Calculated properties

We ran harmonic transition-state theory on r2SCAN+rVV10//rev-vdW-DF2 on SiH2OC(CH3)(CHC(CH3)(O))(ads) → SiHOC(CH3)(CHC(CH3)(O))(ads) + H(ads) on Ru(0001) (remark: the same calculation in rev-vdW-DF2 missed its lab check on barriers) and found that its log10 of the rate constant of the forward reaction in s⁻¹ at 200 °C is 12.9, its log10 of the rate constant of the forward reaction in s⁻¹ at 300 °C is 13.1, its log10 of the rate constant of the forward reaction in s⁻¹ at 400 °C is 13.1 and its log10 of the reverse reaction rate per site in s⁻¹ at unit coverages and 300 °C is 12.1.